Simulation summary

formula	space group	case	measured	functional	result
ordered Hg0.5Mg0.5Se0.5Te0.5	R3m	-	-	PBEsol	elastic stiffness c44 10.92 GPa; Poisson's ratio νH in the Hill approximation 0.365; vL (polycrystal) 3.207 km/s; aggregate shear-wave velocity VS 1.480 km/s; elastic-constant Debye temperature TD 158.3 K
Zn3STe2	Imm2	-	-	Stillinger-Weber (force field)	shear modulus (VRH average) 31.93 GPa; polycrystalline Young's modulus (Hill) 85.00 GPa; Poisson's ratio νH in the Hill approximation 0.331; vL (polycrystal) 4.902 km/s; aggregate shear-wave velocity VS 2.464 km/s; elastic-constant Debye temperature TD 279.7 K
TaPtGe	Pnma	-	-	r²SCAN+SOC	volume per atom 15.9 Å3/atom
tantalum arsenide	I41md	-	-	SOGGA	volume per atom 16.9 Å3/atom
ordered Mg0.5Zn0.5Pd	Fm-3m	-	-	rMS-RPBEl	formation energy per atom -0.64 eV/atom
YTiMoIr2	I-4m2	-	-	PET-OMAD-S (machine-learned potential)	lowest optical phonon frequency at Γ (imaginary shown as negative) 110.0 1/cm
Ni3Sn4	C2/m	shear strain of +1.5% between the [001] and [010] directions	unstrained Ni3Sn4 (C2/m): band gap = 0 eV (metallic, no gap)	r²SCAN	calculated VBM–CBM gap 0.00 eV
Ti2PdAg	Fm-3m	-	-	r²SCAN	formation energy per atom -0.17 eV/atom